formula  symmetry  case  method  vacancy-induced change in total magnetic moment [Bohr magnetons]
Sc₃ZnN  Pm-3m  neutral V_N  r2SCAN  0.00
CuCd₂GaSe₄  Pmn2₁  neutral V_Cu  r2SCAN  0.00
Li₂Mo₃S₄  P1  neutral V_Mo  r2SCAN+rVV10  0.00
Na₂HgO₂  I4/mmm  neutral V_O  r2SCAN  0.00
Mg₂InPN₄  Pmn2₁  neutral V_N  r2SCAN  1
PbCuPdSe3  P212121  neutral Se vacancy  r2SCAN  0.00
Gd2MoO6  C2/c  neutral Mo vacancy  r2SCAN  2
Y₈As₃S₄  C2/m  neutral V_S  r2SCAN  0.00
ZnGaAsS  R3m  neutral Zn vacancy  r2SCAN+rVV10  0.00
MgVSi₂O₆  C2/c  neutral Vac_Si  r2SCAN+U  2
KSnSb  P6₃mc  neutral V_Sn  r2SCAN+rVV10  1.24
Ag3SnTe4  I-42m  neutral Ag vacancy  r2SCAN  0.00